First-principles data

With r²SCAN, we obtain for rhodium aluminide [Pm-3m, No. 221] (under (110)[1-11] shear, all other stress components relaxed) a strain normal to the shear plane at 1.4% shear strain of 0.0 %, a strain normal to the shear plane at 3.5% shear strain of 0.2 %, a strain normal to the shear plane at 7% shear strain of 0.8 %, a strain normal to the shear plane at 10.5% shear strain of 1.4 %, a strain normal to the shear plane at 14% shear strain of 2.0 % and a strain normal to the shear plane at 17.5% shear strain of 2.7 %. With PBEsol, we obtain for cobalt [P6_3/mmc, No. 194] ([1-100] shear on (0001) at fixed hydrostatic p = 8 GPa, other σij relaxed, σ and ε taken with respect to the unsheared state at p) a strain normal to the shear plane at 1.4% shear strain of 0.0 %, a strain normal to the shear plane at 3.5% shear strain of 0.1 %, a strain normal to the shear plane at 7% shear strain of 0.3 %, a strain normal to the shear plane at 8.8% shear strain of 0.5 %, a strain normal to the shear plane at 9.6% shear strain of 0.5 % and a strain normal to the shear plane at 10.5% shear strain of 0.6 %. Calculations on zinc selenide [F-43m, No. 216] (under (111)[1-10] shear, all other stress components relaxed) with r²SCAN yield a strain normal to the shear plane at 1.4% shear strain of 0.0 %, a strain normal to the shear plane at 3.5% shear strain of 0.0 %, a strain normal to the shear plane at 7% shear strain of 0.0 %, a strain normal to the shear plane at 10.5% shear strain of 0.0 %, a strain normal to the shear plane at 14% shear strain of 0.0 % and a strain normal to the shear plane at 17.5% shear strain of 0.0 %. With r²SCAN, we obtain for Cu3Sn [Pmmn, No. 59] (D0a, axes ordered b < c < a, shear system (001)[010] with the remaining five stress components relaxed) a strain normal to the shear plane at 1.4% shear strain of 0.0 %, a strain normal to the shear plane at 3.5% shear strain of -0.1 %, a strain normal to the shear plane at 7% shear strain of -0.2 %, a strain normal to the shear plane at 10.5% shear strain of -0.3 %, a strain normal to the shear plane at 12.2% shear strain of -0.5 % and a strain normal to the shear plane at 12.8% shear strain of -0.7 %. With r²SCAN, we obtain for hafnium [P6_3/mmc, No. 194] (under (0001)[1-100] shear, all other stress components relaxed) a strain normal to the shear plane at 1.4% shear strain of 0.0 %, a strain normal to the shear plane at 3.5% shear strain of 0.1 %, a strain normal to the shear plane at 7% shear strain of 0.2 %, a strain normal to the shear plane at 10.5% shear strain of 0.5 %, a strain normal to the shear plane at 12.2% shear strain of 0.7 % and a strain normal to the shear plane at 14% shear strain of 0.9 %. With r²SCAN, we obtain for tantalum trialuminide [I4/mmm, No. 139] (D0₂₂-type, [1-11] shear on (110), only the resolved shear stress nonzero) (remark: past the first instability in r2SCAN) a strain normal to the shear plane at 21% shear strain of 0.2 % and a strain normal to the shear plane at 24.5% shear strain of -0.1 %. Calculations on germanium telluride [R3m, No. 160] (polar rhombohedral structure, in biaxial tension in (0001), equal strains in the plane, free along its normal) with r²SCAN (remark: past the first instability in r2SCAN) yield an εzz at εxx = εyy = 4% of -3.8 %, an εzz at εxx = εyy = 6% of -5.5 %, an εzz at εxx = εyy = 8% of -7.0 %, an εzz at εxx = εyy = 10% of -8.5 %, an εzz at εxx = εyy = 12% of -10.1 % and an εzz at εxx = εyy = 14% of -12.8 %. With r²SCAN, we obtain for InAs [F-43m] (under a constant hydrostatic pressure of 4 GPa, in shear on (111) along [11-2], other stresses relaxed, stress and strain counted from the hydrostatic state) a strain normal to the shear plane at 21% shear strain of -0.5 %, a strain normal to the shear plane at 24.5% shear strain of -0.7 %, a strain normal to the shear plane at 28% shear strain of -1.1 %, a strain normal to the shear plane at 31.5% shear strain of -1.5 %, a strain normal to the shear plane at 35% shear strain of -1.9 % and a strain normal to the shear plane at 38.5% shear strain of -2.4 %.